At the rev-vdW-DF2 level, the reaction Al(N(CH3)2)2(Cp)* → Al(N(CH3)2)(Cp)* + N(CH3)2* on Al-terminated Al3Ti(110) (remark: this method puts whole depositions too far uphill) shows a surface reaction energy ΔE, each adsorbate in its own cell of -0.43 eV. According to rev-vdW-DF2, the reaction CH3Cl(a) → CH3(a) + Cl(a) on Al-terminated γ-TiAl(110) (remark: not checked against measurements) has a surface reaction energy ΔE, each adsorbate in its own cell of -1.26 eV. According to optB88-vdW//rev-vdW-DF2, the splitting of adsorbed MoOBr2 into adsorbed MoOBr and one bromine adatom on the silicon-terminated (10-11) plane of hexagonal MoSi2 (remark: this method puts whole depositions too far uphill; the surface itself rearranges) has a surface reaction energy ΔE, each adsorbate in its own cell of -0.07 eV. At the rev-vdW-DF2 level, *(CH3)3CNH2 + *O → *(CH3)3CNH + *OH on Mo(110) (remark: not checked against measurements) shows a surface reaction energy ΔE, each adsorbate in its own cell of 0.24 eV. According to optB88-vdW//rev-vdW-DF2, the reaction CH3NH* → CH2NH* + H* on Al/Rh-terminated RhAl(110) (remark: not checked against measurements) has a surface reaction energy ΔE, each adsorbate in its own cell of 0.24 eV. At the optB88-vdW//rev-vdW-DF2 level, CH2C(C)CH(ads) → CH2C(C)C(ads) + H(ads) on the Ru(0001) surface (remark: not checked against measurements) shows a surface reaction energy ΔE, each adsorbate in its own cell of 0.31 eV. According to optB88-vdW//rev-vdW-DF2, the reaction Al(N(CH3)2)* + H* → Al* + HN(CH3)2* on Al-terminated Al3Ta(110) (remark: this method puts whole depositions too far uphill) has a surface reaction energy ΔE, each adsorbate in its own cell of -0.27 eV. According to rev-vdW-DF2//r2SCAN+rVV10, the reaction [C2H5O]* + HfCl4 → Cl* + [C2H5O]HfCl3 at a full inhibitor layer of ethanol (bound by EtOH + OH* → C2H5O* + H2O; 5.6 per nm²) on Cu2O(100) model of the Cu native oxide, with 5.6 bridging OH sites per nm² (1.43 nm² cell) (remark: not checked against measurements; other bonds change too) has an energy of the adsorbed products relative to the separated reactants of -1.04 eV. At the r2SCAN+rVV10//rev-vdW-DF2 level, the reaction Mo((CH3)3CN)2(N(CH3)2)2* → Mo((CH3)3CN)2(N(CH3)2)* + N(CH3)2* on Si-terminated Mo3Si(110) (remark: this method puts whole depositions too far uphill) shows a surface reaction energy ΔE, each adsorbate in its own cell of -0.83 eV. At the HSE06-D3(BJ)//r2SCAN+rVV10 with a ωB97M-V cluster correction level, the reaction SiCl3* + H* → SiCl2* + HCl(g) (elimination from an adsorbed fragment; the group's Cl leaves with the other site's H, and its Si atom bonds to that site) at two bonded surface atoms (Ge-SiCl3 and Ge-H) on otherwise H-terminated Si(110) (1.25 nm² cell) (remark: not checked against measurements) shows an E(separated products) − E(initial state) of 2.53 eV, a reaction energy (to the adsorbed products, before desorption) of 2.36 eV and an E_des of the gas-phase product of 0.18 eV. At the r2SCAN+rVV10 level, the reaction H* + H* → H2(g) (recombinative desorption) at an adatom and the nearest rest atom (N-H and In-H) on InN(0001)-(2×2):H with N adatoms (1.30 nm² cell) (remark: not checked against measurements) shows an energy change of reaction up to the adsorbed products of 2.54 eV. According to RPBE//rev-vdW-DF2, the reaction CHC* → CH* + C* on Hf/N-terminated HfN(100) (remark: not checked against measurements; the program warned about an electronic state) has a surface reaction energy ΔE, each adsorbate in its own cell of 1.93 eV.